Simulation summary

| crystal | symmetry | functional | result |
|---|---|---|---|
| Cu3BO6 | Pnma, #62 | r2SCAN | density 5.52 g/cm³; energy above competing phases 89 meV/atom; cohesive energy 4.53 eV/atom |
| Bi3Ag | Pnma, #62 | r²SCAN+rVV10 | density 10.73 g/cm³; energy above competing phases 158 meV/atom; cohesive energy 2.54 eV/atom; states at Fermi level 0.43 per eV per atom |
| GeSbSe | Pnna, #52 | r²SCAN+rVV10 | density 5.10 g/cm³; energy above competing phases 14 meV/atom; cohesive energy 3.33 eV/atom |
| ScSrO2 | P4/mmm, #123 | r²SCAN+rVV10 | density 4.52 g/cm³; energy above competing phases 114 meV/atom; cohesive energy 6.10 eV/atom; states at Fermi level 0.14 per eV per atom |
| Cu2Ge2Te3 | P31, #144 | r²SCAN+rVV10 | density 6.01 g/cm³; energy above competing phases 23 meV/atom; cohesive energy 3.49 eV/atom; states at Fermi level 0.06 per eV per atom |
| MnYB | Cmcm, #63 | r²SCAN+rVV10 | density 5.05 g/cm³; cohesive energy 4.96 eV/atom; states at Fermi level 0.456 per eV per atom |
| IrAu3OF4 | P1, #1 | r²SCAN+rVV10 | density 11.61 g/cm³; energy above competing phases 29 meV/atom; cohesive energy 3.78 eV/atom; states at Fermi level 0.25 per eV per atom |
| bromine pentoxide (Br2O5) | P21/c, #14 | r²SCAN+rVV10 | density 3.62 g/cm³; energy above competing phases 367 meV/atom; cohesive energy 2.14 eV/atom |
| RuNiTe4 | P-1, #2 | r2SCAN | density 7.48 g/cm³; cohesive energy 3.56 eV/atom; states at Fermi level 0.351 per eV per atom |
| In2AsN | I4/mcm, #140 | r²SCAN+rVV10 | density 6.72 g/cm³; energy above competing phases 281 meV/atom; cohesive energy 3.26 eV/atom; states at Fermi level 0.23 per eV per atom |
| Nb2TaTe5 | P63/mmc, #194 | r²SCAN+rVV10 | density 8.07 g/cm³; energy above competing phases 44 meV/atom; cohesive energy 4.77 eV/atom; states at Fermi level 0.54 per eV per atom |
| V2PtTe3 | P3m1, #156 | r²SCAN+rVV10 | density 7.99 g/cm³; energy above competing phases 185 meV/atom; cohesive energy 4.30 eV/atom; states at Fermi level 0.41 per eV per atom |
| Co12Pt4N3 | I4/mmm | r2SCAN | density 12.08 g/cm³; energy above competing phases 70 meV/atom; cohesive energy 4.97 eV/atom; states at Fermi level 0.60 per eV per atom |
| LaCsGe | Pnma, #62 | r2SCAN | density 5.20 g/cm³; cohesive energy 3.27 eV/atom |
| LuLa3O6 | P21/c, #14 | r2SCAN | density 7.16 g/cm³; energy above competing phases 62 meV/atom; cohesive energy 6.99 eV/atom |
| Nb3SbS6 | Cm | r²SCAN+rVV10 | density 4.41 g/cm³; energy above competing phases 22 meV/atom; cohesive energy 5.26 eV/atom; states at Fermi level 0.34 per eV per atom |
| GaMn2SrAsO3 | I4mm, #107 | r2SCAN | density 5.61 g/cm³; energy above competing phases 114 meV/atom; cohesive energy 4.55 eV/atom |
| Co3YB2 | P6/mmm, #191 | r2SCAN | density 7.40 g/cm³; energy above competing phases 34 meV/atom; cohesive energy 5.52 eV/atom; states at Fermi level 0.32 per eV per atom |
| SiSe3 | P-1, #2 | r²SCAN+rVV10 | density 3.97 g/cm³; energy above competing phases 18 meV/atom; cohesive energy 3.59 eV/atom |
| VSnPt2Se6 | Pmn21, #31 | r²SCAN+rVV10 | density 7.87 g/cm³; energy above competing phases 71 meV/atom; cohesive energy 4.24 eV/atom; states at Fermi level 0.29 per eV per atom |
| AgScF6 | Fm-3m | r2SCAN | density 3.30 g/cm³; energy above competing phases 79 meV/atom; cohesive energy 4.15 eV/atom |
| NaTcO(AsO4) | Pna21 | r2SCAN | density 4.06 g/cm³; energy above competing phases 31 meV/atom; cohesive energy 4.69 eV/atom |
| TaRhBa2O6 | Fm-3m, #225 | r2SCAN | density 8.18 g/cm³; cohesive energy 6.19 eV/atom |
| CuV2Se4 | Fd-3m | r²SCAN+rVV10 | density 5.76 g/cm³; energy above competing phases 47 meV/atom; cohesive energy 4.32 eV/atom; states at Fermi level 0.46 per eV per atom |